Compound & Symmetry & Theory & Remark & Result & lab value \\
\hline
strontium palladium tungsten oxide SrPdWO$_6$ & No. 149 & HSE06 hybrid DFT & - & calculated smallest direct band-gap energy E$_g$,dir 3.29 eV; calculated band-gap energy (incl. SOC) 3.11 eV; calculated lowest direct energy gap with spin–orbit effects 3.20 eV & - \\
cesium potassium palladium bromide CsKPdBr$_4$ & No. 47 & HSE06 hybrid DFT & - & calculated smallest direct band-gap energy E$_g$,dir 2.63 eV; calculated band-gap energy (incl. SOC) 2.54 eV & - \\
barium strontium tantalum oxide Ba$_3$SrTa$_2$O$_9$ & No. 194 & HSE06 hybrid DFT & - & calculated smallest direct band-gap energy E$_g$,dir 5.49 eV; calculated band-gap energy (incl. SOC) 5.44 eV; calculated lowest direct energy gap with spin–orbit effects 5.44 eV & - \\
silver beryllium chloride AgBeCl$_3$ & No. 14 & HSE06 hybrid DFT & - & calculated smallest direct band-gap energy E$_g$,dir 4.75 eV; calculated band-gap energy (incl. SOC) 4.68 eV & - \\
calcium ruthenium fluoride CaRuF$_6$ & No. 149 & HSE06 hybrid DFT & - & calculated smallest direct band-gap energy E$_g$,dir 2.56 eV & - \\
CsAg2Ca2F7 & I4/mmm & r2SCAN meta-GGA & - & calculated smallest direct band-gap energy E$_g$,dir 2.79 eV & - \\
BaCaMgSbAs & Cmc21 & HSE06 hybrid DFT & - & calculated smallest direct band-gap energy E$_g$,dir 1.42 eV; calculated band-gap energy (incl. SOC) 1.02 eV; calculated lowest direct energy gap with spin–orbit effects 1.33 eV & - \\
K$_3$Cr$_4$O$_{12}$(PO$_4$) & No. 9 & r2SCAN meta-GGA & - & calculated smallest direct band-gap energy E$_g$,dir 3.10 eV & - \\
rubidium praseodymium erbium telluride Rb$_2$PrErTe$_4$ & No. 10 & HSE06 hybrid DFT & 4f levels left out & calculated smallest direct band-gap energy E$_g$,dir 1.89 eV; calculated band-gap energy (incl. SOC) 1.59 eV; calculated lowest direct energy gap with spin–orbit effects 1.59 eV & - \\
AlP$_3$N$_3$HBr$_4$Cl$_6$ & No. 2 & HSE06 hybrid DFT & - & calculated smallest direct band-gap energy E$_g$,dir 4.64 eV; calculated band-gap energy (incl. SOC) 4.58 eV & - \\
C$_{16}$H$_{20}$S$_2$Si$_2$ & No. 14 & HSE06 hybrid DFT & - & calculated smallest direct band-gap energy E$_g$,dir 3.00 eV; calculated band-gap energy (incl. SOC) 2.99 eV & - \\
Mo$_3$Te$_2$Se$_4$ & No. 156 & HSE06 hybrid DFT & - & calculated smallest direct band-gap energy E$_g$,dir 0.95 eV; calculated band-gap energy (incl. SOC) 0.76 eV; calculated lowest direct energy gap with spin–orbit effects 0.76 eV & - \\
K2(O2)Cl & I4/mmm & HSE06 hybrid DFT & - & calculated smallest direct band-gap energy E$_g$,dir 2.53 eV & - \\
AgCdInSe3 & Cm & HSE06 hybrid DFT & - & calculated smallest direct band-gap energy E$_g$,dir 0.74 eV; calculated band-gap energy (incl. SOC) 0.71 eV; calculated lowest direct energy gap with spin–orbit effects 0.71 eV & - \\
sodium europium copper fluoride NaEuCu$_2$F$_8$ & No. 97 & HSE06 hybrid DFT & - & calculated smallest direct band-gap energy E$_g$,dir 4.13 eV & - \\
KSb$_2$F$_7$ & No. 14 & HSE06 hybrid DFT & - & calculated smallest direct band-gap energy E$_g$,dir 5.50 eV; calculated band-gap energy (incl. SOC) 5.46 eV; calculated lowest direct energy gap with spin–orbit effects 5.47 eV & - \\
alpha-manganese(III) oxide & No. 61 & HSE06 hybrid DFT & - & calculated smallest direct band-gap energy E$_g$,dir 1.55 eV & Mn2O3 (ζ, perovskite, P-1): band gap 0.45 eV (direct) \\
GaPSe4 & P21/c & HSE06 hybrid DFT & - & calculated smallest direct band-gap energy E$_g$,dir 2.21 eV; calculated band-gap energy (incl. SOC) 2.18 eV & - \\
Rb$_2$AgSbS$_4$ & No. 14 & HSE06 hybrid DFT & - & calculated smallest direct band-gap energy E$_g$,dir 2.60 eV; calculated band-gap energy (incl. SOC) 2.60 eV; calculated lowest direct energy gap with spin–orbit effects 2.60 eV & - \\
sodium cobalt fluoride NaCoF$_6$ & No. 166 & HSE06 hybrid DFT & - & calculated smallest direct band-gap energy E$_g$,dir 2.77 eV & - \\
magnesium titanium tin oxide Mg$_2$TiSnO$_6$ & No. 146 & HSE06 hybrid DFT & - & calculated smallest direct band-gap energy E$_g$,dir 5.03 eV; calculated band-gap energy (incl. SOC) 4.88 eV; calculated lowest direct energy gap with spin–orbit effects 5.03 eV & - \\
copper gallium sulfide CuGa$_5$S$_8$ & No. 5 & HSE06 hybrid DFT & - & calculated smallest direct band-gap energy E$_g$,dir 2.09 eV; calculated band-gap energy (incl. SOC) 2.08 eV & CuGa5S8 (amorphous): band gap 2.0 eV (film, spray pyrolysis) \\
barium yttrium tungsten oxide Ba$_2$YWO$_6$ & No. 12 & HSE06 hybrid DFT & - & calculated smallest direct band-gap energy E$_g$,dir 0.93 eV & - \\
cesium potassium technetium bromide CsK$_2$TcBr$_8$ & No. 10 & HSE06 hybrid DFT & - & calculated smallest direct band-gap energy E$_g$,dir 0.77 eV & - \\